[r²SCAN+rVV10] benchrotrene (P2_1/m): field gradient Vzz (Cr) = 3.43 ×10²¹ V/m², field gradient's asymmetry (Cr) = 0.06, quadrupole coupling size (Cr) = 12.4 MHz, highest NQR line (Cr) = 6.22 MHz
[r²SCAN] Sc4SbSe2 (Cmcm): field gradient Vzz (Sb) = 11.5 ×10²¹ V/m², field gradient's asymmetry (Sb) = 0.79, quadrupole coupling size (Sb) = 151 MHz, highest NQR line (Sb) = 41.2 MHz, field gradient Vzz (Se) = -3.54 ×10²¹ V/m², field gradient's asymmetry (Se) = 0.45
[r²SCAN+rVV10] Sr2MnAlTe5 (Cmc2_1): field gradient Vzz (Mn) = 1.46 ×10²¹ V/m², field gradient's asymmetry (Mn) = 0.15, quadrupole coupling size (Mn) = 11.6 MHz, highest NQR line (Mn) = 3.48 MHz, field gradient Vzz (Al) = -0.93 ×10²¹ V/m², field gradient's asymmetry (Al) = 0.71
[r²SCAN] Ti4Ir3Pd (Pmma): field gradient Vzz (Pd) = 5.49 ×10²¹ V/m², field gradient's asymmetry (Pd) = 0.13, quadrupole coupling size (Pd) = 87.6 MHz, highest NQR line (Pd) = 26.2 MHz
[r²SCAN] BaAsF5 (P-1): field gradient Vzz (Ba) = -6.08 ×10²¹ V/m², field gradient's asymmetry (Ba) = 0.68, quadrupole coupling size (Ba) = 34.7 MHz, highest NQR line (Ba) = 18.7 MHz, field gradient Vzz (As) = -23.3 ×10²¹ V/m², field gradient's asymmetry (As) = 0.15
[r²SCAN] Mg4Au3As (R-3m): field gradient Vzz (As) = -2.02 ×10²¹ V/m², field gradient's asymmetry (As) = 0.00, quadrupole coupling size (As) = 15.2 MHz, highest NQR line (As) = 7.61 MHz
[r²SCAN+rVV10] HgIn2Se3S (P1): field gradient Vzz (S) = -7.78 ×10²¹ V/m², field gradient's asymmetry (S) = 0.32, quadrupole coupling size (S) = 13.1 MHz, highest NQR line (S) = 6.64 MHz
[r²SCAN+rVV10] K3I2Br (P-3m1): field gradient Vzz (I) = 2.12 ×10²¹ V/m², field gradient's asymmetry (I) = 0.00, quadrupole coupling size (I) = 35.3 MHz, highest NQR line (I) = 10.6 MHz, field gradient Vzz (Br) = -2.29 ×10²¹ V/m², field gradient's asymmetry (Br) = 0.00